First-principles data

According to DD-PBE0, low-density amorphous InGaZnO₄ (mass density 5.24 g/cm³) containing an F_i defect (at a site where it rests at charge -1 as a fluoride ion, with F bonded to Zn at 2.13 Å, Zn at 2.17 Å, In at 2.28 Å, Fermi level at the conduction band minimum, against ½F2) (remark: a learned potential made the glass; not checked against measurements; one site in one model) has an E_f (q = -1) of -3.70 eV.

According to rev-vdW-DF2, CCN adsorbed on Al-terminated Al3Ti(110) (remark: this method missed its lab check) has a ΔE_form with CH₄, NH₃ and H₂ gases as the energy reference of 2.89 eV.

At the RPBE//rev-vdW-DF2 level, Rh(cyclo[CH2CH2CHCHCH2CHCHCH])Cp adsorbed on Rh(211) (remark: the same calculation in rev-vdW-DF2 missed its lab check; some starts fell apart, so it may be short-lived) shows a formation energy w.r.t. Rh(s) + CH₄(g) + H₂(g) of 15.03 eV.

At the rev-vdW-DF2 level, AlH on the (110) surface of tungsten (remark: this method missed its lab check) shows a ΔE_f vs. Al(s) and H₂(g) of -0.99 eV.

At the r2SCAN+rVV10//rev-vdW-DF2 level, cyclo[C(CH₂CH₂)CHCHCHCH](ads) on Mo(110) (remark: the same calculation in rev-vdW-DF2 missed its lab check) shows a formation energy (reference species: CH₄(g), H₂(g)) of 5.34 eV.

According to optB88-vdW//rev-vdW-DF2, cyclo[CCHCHCHCH] adsorbed on Si-terminated CoSi2(111) precovered with 16.1 Si per nm² (1.12 nm² cell) (remark: the same calculation in rev-vdW-DF2 missed its lab check on clean surfaces) has a formation energy (reference species: CH₄(g), H₂(g)) of 5.78 eV and a change in E_ads with respect to the pristine surface (positive = less strongly bound) of 0.13 eV.

According to RPBE//rev-vdW-DF2, cyclo[SiSiSi](ads) on Ru(101̄5) (remark: the same calculation in rev-vdW-DF2 missed its lab check; an adsorbate's atoms are at most weakly bonded to each other) has a formation energy (reference species: SiH₄(g), H₂(g)) of -4.59 eV.

At the optB88-vdW//rev-vdW-DF2 level, CH₂C(CH₂)NH₂ on the (111) surface of copper (remark: the same calculation in rev-vdW-DF2 missed its lab check) shows a ΔE_form with CH₄, NH₃ and H₂ gases as the energy reference of 2.93 eV.

At the DD-PBE0 level, an interstitial N₂ molecule in 1:1:4 amorphous In-Ga-Zn oxide (ratio In:Ga:Zn) (at a site beside a void where it rests at charge 0 as an N2 molecule, with N bonded to no metal, and N bonded to Zn at 2.30 Å, Fermi level at the conduction band minimum, against N2 gas) (remark: a learned potential made the glass; not checked against measurements; without dispersion; one site in one model) shows an E_f (q = 0) of 0.96 eV.

At the r2SCAN+rVV10//rev-vdW-DF2 level, SiHF2 adsorbed on Ir(211) (remark: the same calculation in rev-vdW-DF2 missed its lab check) shows a ΔE_form with HF, SiH₄ and H₂ gases as the energy reference of -4.25 eV.

According to DD-PBE0, a-In-Ga-Zn-O (In:Ga:Zn = 2:1:1) containing an O_i defect (at a site where it rests at charge 0 as a peroxide ion, with O bonded to Zn at 2.06 Å, In at 2.18 Å, In at 2.40 Å, and O bonded to In at 2.16 Å, In at 2.19 Å, Zn at 2.28 Å, Fermi level at the conduction band minimum, against ½O2) (remark: a learned potential made the glass; not checked against measurements, and a related check on crystals missed; one site in one model) has an E_f (q = 0) of 0.98 eV and an E_f (q = -2) of -1.34 eV.

At the HSE06 level, a substitutional fluorine impurity (F_O) in an amorphous oxide of Ga and Zn in the atomic ratio 2:1 (at an O site originally bonded to Ga at 1.81 Å, Ga at 1.88 Å, Zn at 1.99 Å, Fermi level at the conduction band minimum, against ½F2 and ½O2) (remark: a learned potential made the glass; not checked against measurements; one site in one model) shows an E_f (q = +1) of 0.18 eV and an E_f (q = -1) of 0.22 eV.

According to rev-vdW-DF2, CH3CC adsorbed on Ni/Si-terminated NiSi(111) (remark: this method missed its lab check) has a formation energy (reference species: CH₄(g), H₂(g)) of 3.43 eV.

At the r2SCAN+rVV10//rev-vdW-DF2 level, SiFN(CH₃)₂ surface species on an WSi₂(112) slab (tetragonal, Si-terminated) (remark: the same calculation in rev-vdW-DF2 missed its lab check) shows an E_f vs. CH₄(g), NH₃(g), SiH₄(g), HF(g) and H₂(g) of -0.70 eV.

According to optB88-vdW//rev-vdW-DF2, SiCH₂CHCH₂ adsorbed on RhSi(011) (MnP type, b < a < c setting) with Si termination (remark: the same calculation in rev-vdW-DF2 missed its lab check) has a ΔE_form with CH₄, SiH₄ and H₂ gases as the energy reference of 1.68 eV.

According to rev-vdW-DF2, H(ads) on tetragonal MoSi₂(112) with Si termination and 7.3 O(ads) per nm² already present (1.24 nm² cell) (remark: this method missed its lab check on clean surfaces; the surface itself rearranges; the layer rearranges into a lower form than its reference; the layer has a lower arrangement that the search missed; may include a further rebuilding of the surface) has a formation energy w.r.t. H₂ gas of -0.48 eV and a change in E_ads with respect to the pristine surface (positive = less strongly bound) of 0.04 eV.

According to PBEsol on r2SCAN geometries, a neutral nitrogen-site vacancy in TiAlN₂ (#141) (an ordered alloy) (remark: not checked against measurements) has a formation energy with the chemical potential set by N₂ of 3.79 eV.

At the HISS level, interstitial H near the interface of amorphous HfO2 on amorphous SiO2 (5.5 Å into the amorphous HfO2 from interface 2, bonded to 1 O at charge +2, bonded to 3 Hf at charge -1, Fermi level at the VBM of amorphous HfO2, against H2 molecules) (remark: one site in one model; a charge may be bound only by the small cell; not checked against measurements) shows an E_f (q = +2) of -4.32 eV.

According to optB88-vdW//rev-vdW-DF2, Al(C2H5)3Cl adsorbed on Al/Rh-terminated RhAl(110) (remark: the same calculation in rev-vdW-DF2 missed its lab check) has a formation energy ΔE_f with respect to solid aluminum and gaseous CH₄, HCl and H₂ of 1.66 eV.

At the HSE06 level, a-In-Ga-Zn-O (In:Ga:Zn = 1:1:2) containing an Cl_i defect (mean over sites, Fermi level at the conduction band minimum, against ½Cl2) (remark: a learned potential made the glass; not checked against measurements) shows an E_f (q = -1) of -0.98 eV.

According to HISS, O vacancy in the vicinity of the a-InGaZnO₄/a-SiO₂ interface (6.3 Å into the amorphous InGaZnO4 from interface 2, at a site bonded to 2 In + 2 Zn, Fermi level at the VBM of amorphous InGaZnO4, against O2 molecules) (remark: one site in one model; not converged with the cell's size; not checked against measurements) has an E_f (q = 0) of 4.22 eV.

According to HSE06 (relaxed in HSE06), a single Cl-for-O substitution in an amorphous oxide with cation composition In:Ga:Zn = 2:2:1 (at an O site originally bonded to Ga at 1.82 Å, Ga at 1.86 Å, Zn at 1.95 Å, Fermi level at the conduction band minimum, against ½Cl2 and ½O2) (remark: a learned potential made the glass; not checked against measurements; one site in one model) has an E_f (q = +1) of 2.09 eV.

At the r2SCAN+rVV10//rev-vdW-DF2 level, surface-bound SiClCH₃ on (210)-oriented TiSi (silicon termination, axial lengths b < c < a) (remark: the same calculation in rev-vdW-DF2 missed its lab check) shows a formation energy w.r.t. CH₄(g) + SiH₄(g) + HCl(g) + H₂(g) of -1.41 eV.

According to HISS, an interstitial N₂ molecule in 2:3:1 amorphous In-Ga-Zn oxide (ratio In:Ga:Zn) (at a site beside a void where it rests at charge 0 as an N2 molecule, with N bonded to no metal, and N bonded to no metal, Fermi level at the conduction band minimum, against N2 gas) (remark: a learned potential made the glass; not checked against measurements; without dispersion; one site in one model) has an E_f (q = 0) of 1.39 eV.

According to rev-vdW-DF2, Ta(HBr)(NH)Br2 adsorbed on N-terminated ε-TaN(10-11) (remark: this method missed its lab check; some starts fell apart, so it may be short-lived) has a formation energy ΔE_f with respect to solid tantalum and gaseous HBr, NH₃ and H₂ of -6.05 eV.

At the optB88-vdW//rev-vdW-DF2 level, OH adsorbed on Si-terminated C54-TiSi2(111) (remark: the same calculation in rev-vdW-DF2 missed its lab check) shows a formation energy (reference species: H₂O(g), H₂(g)) of -0.87 eV.

According to HISS, a substitutional chlorine impurity (Cl_O) in an amorphous oxide of In and Ga in the atomic ratio 2:1 (at an O site originally bonded to Ga at 1.85 Å, In at 2.07 Å, In at 2.11 Å, Fermi level at the conduction band minimum, against ½Cl2 and ½O2) (remark: a learned potential made the glass; not checked against measurements; one site in one model; may include the glass's own relaxation) has an E_f (q = +1) of 2.29 eV and an E_f (q = -1) of 4.78 eV.

According to RPBE//rev-vdW-DF2, ScBr on Al/Sc-terminated Al₃Sc(111) at an initial Al adatom coverage of 13.8 × 10¹⁴ cm⁻² (1.16 nm² cell) (remark: the same calculation in rev-vdW-DF2 missed its lab check on clean surfaces) has a formation energy w.r.t. Sc(s) + HBr(g) + H₂(g) of -1.84 eV and a change in E_ads with respect to the pristine surface (positive = less strongly bound) of 0.18 eV.

According to HISS, an interstitial N₂ molecule in 5:1:3 amorphous In-Ga-Zn oxide (ratio In:Ga:Zn) (at a site beside a void where it rests at charge 0 as an N2 molecule, with N bonded to Zn at 2.18 Å, and N bonded to In at 2.53 Å, Fermi level at the conduction band minimum, against N2 gas) (remark: a learned potential made the glass; not checked against measurements; without dispersion; one site in one model) has an E_f (q = 0) of 1.70 eV.

At the r2SCAN+rVV10//rev-vdW-DF2 level, Al(N(CH3)3) adsorbed on Al-terminated RuAl(100) (remark: the same calculation in rev-vdW-DF2 missed its lab check) shows a formation energy ΔE_f with respect to solid aluminum and gaseous CH₄, NH₃ and H₂ of 3.45 eV.

According to HISS, O interstitial near the SiO₂/Si₃N₄ interface (0.5 Å into the amorphous Si3N4 from interface 1, bonded to 2 Si at charge +1, bonded to 2 Si at charge -2, Fermi level at the VBM of amorphous Si3N4, against O2 molecules) (remark: one site in one model; its depth differs with its charge; not checked against measurements) has an E_f (q = -2) of 3.43 eV.

At the r2SCAN+rVV10//rev-vdW-DF2 level, SiN(C(CH₃)(NCH(CH₃)₂))(CH(CH₃)₂)(ads) on Si-term. NiSi₂(111) (remark: the same calculation in rev-vdW-DF2 missed its lab check) shows a formation energy w.r.t. CH₄(g) + NH₃(g) + SiH₄(g) + H₂(g) of 6.33 eV.